Calculated properties

crystal & case & method & remark & result \\
\hline
cleavage of SiHCl₃* into SiHCl₂* + Cl* on a tetragonal WSi₂(112) slab terminated by Si and pre-covered by 4.0 N(CH₃)₂ per nm² & 1.24 nm² cell & rev-vdW-DF2 & not checked against measurements & surface reaction energy ΔE, each adsorbate in its own cell -0.68 eV \\
amorphous multicomponent oxide with In, Ga and Zn cations in a mole ratio of 1:4:1 & H atom (neighbours Zn at 1.83 Å (which has 3 O), In at 2.00 Å (5 O), Zn at 2.21 Å (4 O); nearest O at 2.62 and 2.67 Å) at an O vacancy holding one H (charge -1; as H on metal; the missing O was bonded to 1 In, 1 Ga and 2 Zn; nearest metals Zn at 1.9 Å, Zn at 2.0 Å, Ga at 2.2 Å, In at 2.2 Å and Ga at 3.4 Å) & HSE06 on r2SCAN geometries & such values missed their lab check, which had only other elements; a learned potential made the glass; metals trap two of the electrons, and in HSE06 such forms are almost never as stable as charge +1; includes a lasting rearrangement of the glass & ²H quadrupole coupling constant C_Q 0.038 MHz; asymmetry ηQ of the quadrupole coupling tensor 0.43 \\
Si-site B complexed with H in the vicinity of the Si(001)–Si₃N₄ interface & 0.7 Å into the Si from interface 1 & DFT-r2SCAN & one site in one model; shallow levels aren't counted; includes a wider rearrangement of the stack & Fermi-level-independent charge state within the band gap of Si 0.00 e \\
amorphous SiO2 on amorphous InGaZnO4 (model 2) & In atom (bonded to 5 O at 2.06 to 2.27 Å and 1 F at 2.37 Å; bonded to the added F; 2.6 Å into the amorphous InGaZnO4 from the interface) at an O vacancy with added F (charge +1; 1.9 Å into the amorphous InGaZnO4 from the interface) in a stack & HSE06 ΔSCF & atoms' shifts narrowly missed their lab check; one small model of the interface & In 3d chemical shift from the average binding energy in the bulk-like region of the amorphous InGaZnO₄ in the absence of the defect 0.34 eV \\
HfO₂/SiO₂/Si(110) & Hf atom (bonded to 6 O at 1.96 to 2.16 Å; 5.5 Å from the defect's centre; 1.4 Å into the amorphous HfO2 from the SiO2/HfO2 interface nearest the channel's lower face) at interstitial H (charge +1; 1.5 Å into the amorphous SiO2 from the Si/SiO2 interface at the channel's lower face) in a stack & DFT-HSE06 & one small model of the interface & q_Hf (IAO, ground state) 1.57 e \\
hydroxylated monoclinic ZrO2(001), with 7.5 bridging OH per nm² & C atom (in C9H17N2Zr; bonded to 3 H and N; C-N 1.47 Å; one of 2 alike) of the adsorbed product of the step O-H* + ZrCp(NMe2)3 → O-Zr(C5H5)(NMe2)2* + HNMe2, coverage 0.93 per nm² & HSE06 ΔSCF on r2SCAN+rVV10 geometries & not checked against measurements; the product may have lower forms & XPS chemical shift of C 1s relative to carbon bonded to 3 H and N in gaseous cyclopentadienyl tris(dimethylamino)zirconium -0.37 eV \\
initially bare Mo(100), then modified (added F: 5.1 per nm²) & recoil ejection of MoF from the surface, kick along the outward normal to the group MoF as a whole with ligands that it shared with its neighbours, which has 9 Mo-Mo and 1 F-Mo bonds to the surface and whose Mo lies 1.48 Å below the highest atom, 0.79 nm² cell at 0 K, one trajectory after a recoil of 7.331 eV & r2SCAN molecular dynamics & - & maximum displacement magnitude among slab atoms when the MoF has just cleared the surface 0.28 Å \\
[CeCl₂(OH)(H₂O)₄]+ in aqueous media & pentagonal bipyramidal, singlet & ωB97M-V/SMD//B3LYP-D4 with no outer waters & - & HOMO energy -10.398 eV; LUMO energy (may be a diffuse state) -1.742 eV; continuum-model energy of solvation -422.5 kJ/mol; μ (center-of-mass origin) 14.92 D \\
gaseous RhMe(CO)3 & name: tricarbonyl(methyl)rhodium & binary-encounter-Bethe (BEB) theory on G0W0 levels//ωB97X-D3(BJ) & not checked against measurements & peak electron-impact TICS 18.7 Å²; electron energy at the peak of the ionisation cross section 84 eV \\
cubic AsGa & nearest-neighbor As_Ga–C_As pair, charge +1, C3v symmetry & PBEsol at r2SCAN's lattice & - & length of the C–As bond at the defect center in a supercell of 64 lattice sites with single-k-point sampling 2.029 Å \\
the aqueous cleavage of the Si-Ge bond of Si(GeH3)3-GeH3 (a cluster model of SiGe) by acid hydrolysis with H3O⁺ & 3 further explicit waters, etchant at 1 mol/L, direct path with no adduct & r2SCAN-D4/SMD//B3LYP-D4 & this method missed its lab check; probably too high, as the hydronium must stay beside the bond; ωB97M-V's barriers for Ge and SiGe are far above those from measured etch rates & ΔG‡ at 25 °C (maximum rise in G from the reactants or any prior minimum) 189.8 kJ/mol; log10 k (Eyring, per bond, k in s⁻¹, 25 °C, 1 M etchant) -20.5 \\
gas-phase dissociation HfCl(NMe2)⁺ → HfCl + NMe2⁺ (rearranged) & - & ωB97M-V//ωB97X-D3(BJ) & not checked against measurements & ΔE of dissociation at 0 K 3.15 eV \\